Simulation summary

AlTaO4 [C2/m], N substituting for O (site 1 of 4), 1 in 24 by LDA -> net spin magnetic moment per cell 1 μB, max. atomic spin moment ms 0.675 μB
GaAl2N3 [P2], point defect C_N (next to 2 Al and 2 Ga), 1 of 12 replaced by LDA (remark: doubtful: it includes the strain energy of another functional's geometry) -> substitution energy 4.7 eV
ordered Hf0.75Zr0.25O2 [Pmm2], neutral point defect Va_O (site 3 of 6), 24-site supercell by HSE06@PBE -> calculated max. energy gap near EF 3.517 eV, calculated energy of the lowest unoccupied state relative to the highest occupied state 2.098 eV
MoPt2-type VPt2 [Immm] by rev-vdW-DF2 -> calculated band-gap energy 0.0 eV